Simulation summary

At the LDA level, Cr3GeN (100) in P-421m, tetragonal (t_film = 7.9 Å) (remark: doubtful: it includes the strain energy of another functional's geometry) shows a surface energy of 2.64 J/m². According to rev-vdW-DF2, a sheet of TiZrTe4 in P2/m (2 layers) (remark: doubtful: the k-mesh, or the interpolation on it, may be too coarse) has a density of states within about 0.2 eV of the Fermi level of 0.327 states/eV per atom. At the PET-MAD-S 1.6 (machine-learned potential) level, MgAg in R-3m shows a bulk modulus of 53 GPa. When MgAg (beta', Pm-3m) is measured, the bulk modulus is 67.6 GPa (single crystal, 150 K, from single-crystal elastic constants). At the PBEsol level, NiCu2 (100) in Immm, orthorhombic (t_film = 6.2 Å) shows a surface energy of 2.17 J/m². According to HSE03, YSc4InN6 in C2, monoclinic has a computed widest gap near the Fermi level of 1.605 eV and a computed gap between filled and empty levels of 1.605 eV. At the LDA level, 3C-SiC (110) in F-43m, cubic (hydrogen-terminated film, 4.7 Å thick) shows a computed band gap of 2.60 eV. When bulk SiC (3C, F-43m) is measured, the band gap is 2.42 eV (indirect, cryogenic temperature). At the PBEsol level, Be2CdZnTe4 in Cm shows a volume of 26.1 Å³ per atom. At the PBE level, GaAl2N3 in P3m1, trigonal shows a lattice constant a of 3.158 Å and a lattice constant c of 15.29 Å. According to r2SCAN, the (100) surface of LaScGe in I4/mmm (4.3 Å film) has a mean distance to the nearest neighbour of 2.837 Å, a distance between the film's outermost nuclei of 2.952 Å and a shortest distance between two atoms of 2.695 Å. According to SevenNet-l3i5 (machine-learned potential), the (010) surface of IrCoSi2 in Pmc21 (18.6 Å film) has a surface energy of 2.27 J/m². At the PET-OMat-S (machine-learned potential) level, a neutral tantalum-on-niobium antisite (Ta_{Nb}) (next to 2 As and 4 P) in TaNb3AsP3 in Pmm2, orthorhombic (32-atom host supercell, chemical potentials taken from the elemental phases) shows a defect formation energy of 0.20 eV. At the PBE level, antifluorite Na2Se in Fm-3m, cubic shows an energy of formation of -1.07 eV per atom. Measurements on Na2Se (Fm-3m) find a formation enthalpy of -341.4 kJ/mol (298 K). At the r2SCAN level, a neutral niobium-on-titanium antisite (Nb_{Ti}) in TiNb2TaC4 in P2/m, monoclinic (simulation box of 32 atoms) shows a density of states within about 0.4 eV of the Fermi level of 0.326 states/eV per atom. At the TPSS level, Y2HfGeO7 (010) in Cm, monoclinic (t_film = 9.3 Å) (remark: doubtful: it includes the strain energy of another functional's geometry) shows a surface energy of 1.15 J/m². According to SevenNet-l3i5 (machine-learned potential), the (11-20) surface of In5PAs4 in R3m (6.5 Å film) has a surface energy of 0.46 J/m². At the r2SCAN level, Ag8OF3 in P-3m1, trigonal shows a density of states within about 0.4 eV of the Fermi level of 0.130 states/eV per atom and an energy of mixing from Ag2F and Ag2O in the P-3m1 structure of -13.73 meV/atom.